{"formula": "amorphous In-Y-O (In:Y = 5:1)", "xc": "r2SCAN", "remark": "a learned potential made the glass; not checked against measurements", "share of O atoms that are 3-coordinate [%]": 17, "share of O atoms that are 4-coordinate [%]": 80, "share of O atoms that are 5-coordinate [%]": 2}
{"formula": "amorphous In-Sc-O (In:Sc = 5:1)", "xc": "r2SCAN", "remark": "a learned potential made the glass; not checked against measurements", "share of O atoms that are 3-coordinate [%]": 24, "share of O atoms that are 4-coordinate [%]": 74, "share of O atoms that are 5-coordinate [%]": 2}